DFT results

| compound | symmetry | system | theory | remark | result |
|---|---|---|---|---|---|
| Cu2NiGeO4 | P2/m | at 300 K | r²SCAN+U | - | frequency below which phonons contribute 50% of κL 57 1/cm; frequency below which phonons contribute 90% of κL 205 1/cm |
| cubic LaCr2Al20 | Fd-3m, #227 | - | DFT-r2SCAN | - | root-mean-square displacement of La along one axis at 298 K 0.070 Å; root-mean-square displacement of Cr along one axis at 298 K 0.067 Å; root-mean-square displacement of Al along one axis at 298 K 0.095 Å |
| Ca3SnH2 | Cmcm | - | HSE06 with spin–orbit coupling | - | intrinsic Seebeck coefficient along the a axis at 300 K 616 μV/K; intrinsic Seebeck coefficient along the a axis at 600 K 278 μV/K; intrinsic Seebeck coefficient along the a axis at 900 K 111 μV/K; Seebeck coefficient Sb of the undoped material at 300 K -520 μV/K; Seebeck coefficient Sb of the undoped material at 600 K -297 μV/K; Seebeck coefficient Sb of the undoped material at 900 K -200 μV/K |
| Ba3Si2P4 | C2/c | electrons | r²SCAN with spin–orbit coupling | The undoped crystal's own electrons and holes change the coefficient by 10 μV/K or more up to 10¹⁸ per cm³ at 900 K, and the second set's often at heavier doping and lower temperature too. Those values hang on the gap, and on giving electrons and holes the same relaxation time. r2SCAN usually makes a gap too narrow. HSE06 gives these bands a gap of 1.24 eV | maximum power factor per unit relaxation time (PF/τ) at 300 K 8.1 ×10¹⁰ W/(m K² s); maximum power factor per unit relaxation time (PF/τ) at 600 K 23 ×10¹⁰ W/(m K² s); maximum power factor per unit relaxation time (PF/τ) at 900 K 36 ×10¹⁰ W/(m K² s) |
| Tl-1212 TlBa2YCu2O7 | - | - | DFT-r2SCAN | - | volume per atom 14 Å^3/atom |
| monoclinic YSiF7 | P21, #4 | - | DFT-r2SCAN | - | Kurtz–Perry effective second-harmonic generation coefficient dKP 0.17 pm/V; maximum SHG coefficient d for parallel pump and harmonic polarizations 0.35 pm/V; Miller's delta 0.127 pm/V |
| orthorhombic SrAu2SnSe4 | I222, #23 | free carriers (electrons) | r²SCAN with spin–orbit coupling | The undoped crystal's own electrons and holes change the coefficient by 10 μV/K or more up to 10¹⁸ per cm³ at 900 K, and the second set's often at heavier doping and lower temperature too. Those values hang on the gap, and on giving electrons and holes the same relaxation time. r2SCAN usually makes a gap too narrow. HSE06 gives these bands a gap of 1.28 eV | maximum power factor per unit relaxation time (PF/τ) for Seebeck magnitudes ≥ 100 μV/K at 300 K 5.9 ×10¹⁰ W/(m K² s) |
| tetragonal Ba2IrO4 | I4/mmm, #139 | - | DFT-r2SCAN | - | net magnetization 0.1 μB/atom |
| tetragonal Ag4ZrSe4 | I-42m, #121 | valence-band holes | r²SCAN with spin–orbit coupling | - | thermopower S with 1e+18 carriers/cm³ at 900 K 753 μV/K; thermopower S with 1e+19 carriers/cm³ at 900 K 560 μV/K; thermopower S with 1e+20 carriers/cm³ at 900 K 363 μV/K; thermopower S with 1e+21 carriers/cm³ at 900 K 174 μV/K |
| AgCuAl2S4 | I-42m | - | DFT-r2SCAN | signs depend on the cell's orientation | d14 -2.7 pC/N; d36 -3.5 pC/N |
| half-Heusler HfPdSn | F-43m | at 300 K | DFT-r2SCAN | - | κL 15 W/(m·K); monoisotopic lattice thermal conductivity 16 W/(m·K); lattice thermal conductivity κL for 100 nm grains 8.4 W/(m·K); lattice component of thermal diffusivity 8.2 mm²/s; CV 1.89 MJ/(m³ K); anharmonic linewidth/frequency (heat-capacity-weighted, %) 0.58 |
| gamma-Cu3SbS3 | - | - | DFT-r2SCAN | - | centre of the most intense infrared absorption band 276 1/cm; infrared intensity IIR of the strongest IR-active phonon 294 km/mol; sum of IR intensities 1025 km/mol; highest infrared-active longitudinal optical mode frequency 349 1/cm |
| Ca3Ta2O8 | Cmce | at 600 K | DFT-r2SCAN | - | κL 2.4 W/(m·K); monoisotopic lattice thermal conductivity 2.4 W/(m·K); lattice thermal conductivity κL for 100 nm grains 2.0 W/(m·K); lattice component of thermal diffusivity 0.97 mm²/s; CV 2.53 MJ/(m³ K); anharmonic linewidth/frequency (heat-capacity-weighted, %) 4.7 |
| monoclinic EuMoO4F | P21/c, #14 | - | DFT-r2SCAN | - | root-mean-square displacement of Eu along one axis at 298 K 0.078 Å; root-mean-square displacement of Mo along one axis at 298 K 0.081 Å; root-mean-square displacement of O along one axis at 298 K 0.109 Å; root-mean-square displacement of F along one axis at 298 K 0.115 Å |
| SnO | Pbcm | holes | r²SCAN with spin–orbit coupling | - | thermopower S with 1e+18 carriers/cm³ at 900 K 801 μV/K; thermopower S with 1e+19 carriers/cm³ at 900 K 602 μV/K; thermopower S with 1e+20 carriers/cm³ at 900 K 404 μV/K; thermopower S with 1e+21 carriers/cm³ at 900 K 208 μV/K |
| tetragonal CuAlGeTe4 | I-4, #82 | - | r²SCAN+rVV10 | - | phonon cutoff frequency 329 1/cm; ωLO,max at Γ 325 1/cm; mean phonon frequency 144 1/cm; Debye temperature from the mean phonon frequency 276 K; widest gap in the phonon density of states 53 1/cm; E_ZPE 26.8 meV atom⁻¹ |